Calculated properties

With GGA-PBE, we obtain for cubic barium zirconium titanium oxide (Ba2ZrTiO6) in Fm-3m, #225 a static dielectric constant κ of 266.1.